DFT results

r2SCAN+rVV10 run on Cs₂CdBr₄ [#40] finished: net spin moment = 0.00 μ_B/atom
optB86b-vdW run on H₃Br₃O₂ [#1] finished: net spin moment = 0.00 μ_B/atom
r2SCAN+U+rVV10 run on CoTcI6 [R3] (remark: the magnetic order is undecided) finished: net spin moment = 0.00 μ_B/atom
r2SCAN+rVV10 run on CaAu₂O₄ [#88] finished: net spin moment = 0.00 μ_B/atom